| crystal | space group | case | method | remark | result |
|---|---|---|---|---|---|
| WCrB2 | I41md | - | PET-OMat-S (machine-learned potential) | - | mean atomic volume 9.5 A^3/atom |
| CoY<sub>2</sub>MgC | P4/mmm, tetragonal | Pd<sub>Co</sub> center, 25% Pd substitution | HSE06 | - | DOS near E<sub>F</sub> (about ±0.4 eV) 0.464 states/eV per atom |
| ZrS<sub>2</sub>I<sub>2</sub> | P-1, triclinic | neutral V<sub>I</sub> center (site 2 of 2), supercell of 30 atoms | LDA | - | net spin magnetisation per cell 0.990 Bohr magnetons; highest spin moment of any atom 0.354 Bohr magnetons |
| Si<sub>3</sub>CSn<sub>2</sub> | Cm, monoclinic | neutral V<sub>C</sub> center, 36-atom cell, μ<sub>i</sub> = μ<sub>i</sub>(pure element) | PBEsol | - | defect formation enthalpy ΔH<sub>f</sub> -0.02 eV |
| Rb2PdCl3I | Amm2 | - | r²SCAN+rVV10 | doubtful | hole effective mass (harmonic mean over directions) 1.804 m0 |
| wurtzstannite SnZnCu<sub>2</sub>S<sub>4</sub> | - | Nb<sub>Sn</sub> center, site fraction 1/4 | r2SCAN | - | net spin magnetisation per cell 1 Bohr magnetons; highest spin moment of any atom 0.662 Bohr magnetons |
| Fe<sub>3</sub>Sc | R-3m, rhombohedral | - | MACE-MPA-0 (machine-learned potential) | - | VRH shear modulus G 68.28 GPa; aggregate Young's modulus Y (VRH) 172.2 GPa; elastic tensor component C<sub>11</sub> 209.3 GPa; elastic tensor component C<sub>12</sub> 74.09 GPa; elastic tensor component C<sub>13</sub> 71.48 GPa; elastic tensor component C<sub>33</sub> 228.9 GPa |
| Pd<sub>2</sub>PtRu<sub>3</sub>Si<sub>3</sub> | Pm, monoclinic | neutral V<sub>Pt</sub> center, supercell of 36 atoms | r2SCAN | - | average outward relaxation of the first-neighbor shell around the defect -0.149 angstrom; maximum host-atom displacement 0.327 angstrom |
| α-PbO2-type SnO<sub>2</sub> | No. 60 | Re-for-Sn substitution, substitution level 1/8 | mBEEF | - | net spin magnetisation per cell 3 Bohr magnetons |
| Co<sub>12</sub>Hf<sub>2</sub>Si<sub>7</sub> | P-6, hexagonal | - | PBEsol+DMFT | - | maximum long-time d-shell magnetic moment in the paramagnetic phase 0.198 Bohr magnetons; largest instantaneous d-shell magnetic moment 1.443 Bohr magnetons |
| 2H-TaS2 | P63/mmc | Bi substituting for Ta, 5.56% Bi | r²SCAN+D3(BJ) | doubtful: the cells may differ in a second way, such as a distortion that only some of them made, so their differences needn't come from the stated change | DOS near E<sub>F</sub> (about ±0.4 eV) 0.489 states/eV per atom |
| Zr2Cu2GeSiSb2 | P-4m2 | neutral Zr-on-Ge antisite, 32-atom cell | r²SCAN+D3(BJ) | - | DOS near E<sub>F</sub> (about ±0.4 eV) 0.358 states/eV per atom |